{"formula": "orthorhombic Si8TaTi2V", "sg": "C222", "xc": "revPBE", "remark": "doubtful: it includes the strain energy of another functional's geometry", "formation energy [eV atom⁻¹]": -0.47}